Calculated properties

Formula	Symmetry	Functional	Volume-normalised absorption cross-section of a small spherical particle in water over 400–700 nm [μm²/μm³]	Volume-normalised absorption cross-section of a small spherical particle in water over 700–1350 nm [μm²/μm³]
tetragonal Cr2 V1 W1	P4/mmm	r²SCAN	7.7	4.5